First-principles data

formula & method & density of states within about 0.2 eV of the Fermi level [states/eV per atom] & mean Fermi velocity [10⁵ m/s] \\
\hline
D03 Cu$_3$Al & PBEsol+D3(BJ) & 0.258 & 11.94 \\